* Rb2Se3 [Cmc21]: r2SCAN+rVV10 Rb-projected mean phonon frequency 75 cm^-1, Se-projected mean phonon frequency 118 cm^-1